compound & space group & system & functional & result \\
\hline
InCl$_2$Br & Cm & - & HSE06+D3 & frequency of the highest optical mode at Γ in the computed cell 273.8 cm-1 \\
radium magnesium selenide RaMg$_2$Se$_3$ & Immm & - & PBEsol & frequency of the highest optical mode at Γ in the computed cell 284.1 cm-1 \\
In$_2$GaP$_2$Sb & P1 & - & PBEsol & frequency of the highest optical mode at Γ in the computed cell 343.0 cm-1 \\
strontium calcium magnesium oxide Sr$_2$CaMgO$_4$ & I-4m2 & - & SevenNet-l3i5 (machine-learned potential) & frequency of the highest optical mode at Γ in the computed cell 417.9 cm-1 \\
Ca$_4$BiTeSBr & I-4m2 & - & r2SCAN & frequency of the highest optical mode at Γ in the computed cell 217.1 cm-1; mixing energy relative to Ca$_4$BiTe$_2$Br and Ca$_4$BiS$_2$Br in the I4/mmm structure 3.514 meV per atom \\
gadolinium orthogallate (GdGaO$_3$) & C2/m & - & HSE06 & frequency of the highest optical mode at Γ in the computed cell 722.8 cm-1; largest local magnetic moment (spin contribution) 6.914 Bohr magnetons \\
ordered PbSe$_{0.25}$S$_{0.5}$Te$_{0.25}$ & Cmmm & - & HSE06 & frequency of the highest optical mode at Γ in the computed cell 193.5 cm-1 \\
ordered ZnSe$_{0.25}$S$_{0.5}$Te$_{0.25}$ & Pmm2 & - & r2SCAN+rVV10 & frequency of the highest optical mode at Γ in the computed cell 292.9 cm-1; mixing energy relative to Zn$_4$Se$_3$Te and Zn$_4$S$_3$Te in the Pmm2 structure 4.426 meV per atom \\
Hg4Te3Se & P-43m & - & r2SCAN & frequency of the highest optical mode at Γ in the computed cell 145.4 cm-1; mixing energy relative to HgTe and HgSe in the F-43m structure 8.726 meV per atom \\
Li3AgGe2O6 & P21 & - & HSE06 & frequency of the highest optical mode at Γ in the computed cell 836.7 cm-1 \\
MnZn3Te4 & P-42m & -1.6% biaxial strain in the (110) plane & HSE06 & frequency of the highest optical mode at Γ in the computed cell 212.5 cm-1; largest local magnetic moment (spin contribution) 4.582 Bohr magnetons; total energy per atom referenced to zero strain 3.961 meV per atom; average in-plane normal stress (+ tensile, − compressive) -1.334 GPa \\
beryllium zinc oxide Be$_5$ZnO$_6$ & P31m & - & PBEsol & frequency of the highest optical mode at Γ in the computed cell 825.2 cm-1; mixing energy relative to BeO and ZnO in the P63mc structure 35.91 meV per atom \\